Computed values

formula & space group & system & theory & remark & result \\
\hline
hexagonal lanthanum oxide & #164 & N substitutional on O, μ_tot(q = +7) = 0 μB, μ_tot(q = +6) = 1 μB, q = +7 in a metastable atomic configuration & DD-r2SCAN & it has rearranged away from the named sites; a lower electronic state was found; one charge is never the lowest (negative U); an unsure charge correction; such values missed their lab check & vertical emission energy if radiative (electron capture at charge +7) 3.97 eV \\
cubic Y2O3 & Ia-3 & Ni on Y's site, on the Y site with 6 O neighbours at a mean 2.28 Å, net spin 1 μB at charge +2 and 0 μB at charge +1, in a metastable form at charge +2 & HSE06 hybrid DFT & the same atoms are lower as another defect; such energies were too low in their lab check & vertical emission energy if radiative (electron capture at charge +2) 4.02 eV \\